First-principles data

tetragonal CsScF4 (I-4m2) by GGA-PBEsol => average ε∞ 2.200, isotropically averaged refractive index n(λ → ∞) 1.483, birefringence Δn (ne − no) 0.010
orthorhombic GeSi9 (Imm2) by GGA-PBEsol => a 3.859 angstrom, b-axis lattice constant 19.29 angstrom, cell length c 5.454 angstrom, ρ_calc 2.662 g/cc, average nearest-neighbor distance 2.356 angstrom